Simulation summary

Within r2SCAN, Fr2AgGaF6 (space group Fm-3m) is found to have a ΔEf of -2.65 eV per atom.
Within r2SCAN+U+rVV10, CuFe2I6Br2 (space group P-1) is found to have a ΔEf of -0.24 eV per atom.
In the lab, VAl3 (ξ, I4/mmm) shows a formation enthalpy of -110 kJ/mol. Within r2SCAN, D023-vanadium trialuminide is found to have a ΔEf of -0.26 eV per atom.
Within r2SCAN, PtAgAu2 (space group Cm) is found to have a ΔEf of -0.03 eV per atom.
Gd2Ir3Al9 (space group Cmcm) was studied in r2SCAN, where its ΔEf equals -0.92 eV per atom.
V4W4Mo5 (space group C2/m) was studied in r2SCAN, where its ΔEf equals -0.08 eV per atom.
C8H13NO3S (space group P2_1) was studied in r2SCAN+rVV10, where its ΔEf equals -0.33 eV per atom.
Within r2SCAN, Ba3Cu3Ga8 (space group Immm) is found to have a ΔEf of -0.33 eV per atom.
Within r2SCAN, Cu3TaNbO8 (space group P1) is found to have a ΔEf of -1.93 eV per atom.
Sr4CuAu3 (space group Pmm2) was studied in r2SCAN, where its ΔEf equals -0.63 eV per atom.
BaSrPd3P3 (space group Immm) was studied in r2SCAN, where its ΔEf equals -0.98 eV per atom.
Within r2SCAN, La2ZnAl3 (space group P6_3/mmc) is found to have a ΔEf of -0.48 eV per atom.